DFT results

formula & symmetry & theory & enthalpy of formation [eV per atom] \\
\hline
Cs4NiO3 & P-1 & PBE+U & -1.23 \\